| crystal | system | functional | remark | result |
|---|---|---|---|---|
| amorphous Ga-Zn oxide (Ga:Zn = 5:1) | Ga atom (bonded to 4 O; to 5 O without the defect; 1.82 Å from the defect) at an O vacancy (charge +2; the missing O was bonded to 3 Ga; nearest metals Ga at 1.8 Å, Ga at 2.4 Å, Ga at 2.6 Å, Ga at 2.9 Å and Ga at 3.3 Å) | r2SCAN | such values missed their lab check; a learned potential made the glass; includes a lasting rearrangement of the glass; the sign means little, as η is near 1 | ⁷¹Ga QCC (C_Q) 10.7 MHz; electric-field-gradient (EFG) asymmetry η 0.92 |
| amorphous In-Ga oxide (In:Ga = 1:2) | Ga atom (bonded to 4 O; 3.87 Å from the defect) at interstitial H (charge -1; as a hydroxyl; nearest metals Ga at 2.3 Å, Ga at 2.4 Å, Ga at 2.6 Å, Ga at 3.0 Å and In at 3.3 Å) | HSE06 on r2SCAN geometries | such values missed their lab check; a learned potential made the glass; metals trap two of the electrons, and in HSE06 such forms are almost never as stable as charge +1 | ⁷¹Ga QCC (C_Q) 9.8 MHz |
| amorphous InGaO_x (In/Ga = 1/5) | Ga atom (bonded to 4 O; 3.05 Å from the defect) at interstitial H (charge -1; as H on metal; nearest metals Ga at 1.9 Å, In at 1.9 Å, Ga at 3.0 Å, Ga at 3.2 Å and Ga at 3.5 Å) | r2SCAN | such values missed their lab check; a learned potential made the glass; usually not the lowest form at this charge | ⁷¹Ga QCC (C_Q) -19.0 MHz; electric-field-gradient (EFG) asymmetry η 0.56 |
| amorphous GaZnO_x (Ga/Zn = 1/1) | Ga atom (bonded to 4 O at 1.85 to 1.89 Å), pristine, quenched model 8 | r2SCAN | such values missed their lab check; a learned potential made the glass | ⁷¹Ga QCC (C_Q) 8.6 MHz; electric-field-gradient (EFG) asymmetry η 0.62 |
| amorphous In-Ga-Zn oxide (In:Ga:Zn = 1:4:1) | Ga atom (bonded to 4 O; 3.96 Å from the defect) at interstitial H (charge -1; as a hydroxyl; nearest metals Ga at 2.3 Å, Ga at 2.5 Å, Ga at 2.5 Å, Ga at 2.9 Å and In at 3.3 Å) | r2SCAN | such values missed their lab check; a learned potential made the glass; metals trap two of the electrons, and in HSE06 such forms are almost never as stable as charge +1; includes a lasting rearrangement of the glass | ⁷¹Ga QCC (C_Q) -12.5 MHz; electric-field-gradient (EFG) asymmetry η 0.72 |
| amorphous GaZnO_x (Ga/Zn = 2/1) | Ga atom (bonded to 4 O; 3.99 Å from the defect) at interstitial H (charge -1; as H on metal; nearest metals Ga at 1.6 Å, Ga at 2.5 Å, Ga at 2.9 Å, Ga at 3.0 Å and Ga at 3.2 Å) | HSE06 on r2SCAN geometries | such values missed their lab check; a learned potential made the glass; usually not the lowest form at this charge | ⁷¹Ga QCC (C_Q) 14.2 MHz |
| non-crystalline Ga2O3 | Ga atom (bonded to 5 O at 1.83 to 2.03 Å), pristine, quenched model 5 | r2SCAN | such values missed their lab check; a learned potential made the glass | ⁷¹Ga QCC (C_Q) 14.4 MHz; electric-field-gradient (EFG) asymmetry η 0.83 |
| amorphous In-Ga-Zn oxide (In:Ga:Zn = 3:2:1) | Ga atom (bonded to 4 O; to 5 O without the defect; 2.32 Å from the defect) at an O vacancy (charge +2; the missing O was bonded to 2 In, 1 Ga and 1 Zn; nearest metals In at 2.3 Å, In at 2.3 Å, Ga at 2.3 Å, Zn at 2.4 Å and Ga at 3.6 Å) | r2SCAN | such values missed their lab check; a learned potential made the glass; includes a lasting rearrangement of the glass | ⁷¹Ga QCC (C_Q) -14.3 MHz; electric-field-gradient (EFG) asymmetry η 0.79 |